DD-RSH-CAM predicts that the point defect La_Mo in 2H-MoSe₂ [P6₃/mmc] has a nearest-neighbour La–Se distance, charge state -3 of 2.79 Å and a lanthanum displacement from the lattice site in the -3 charge state of 0.01 Å.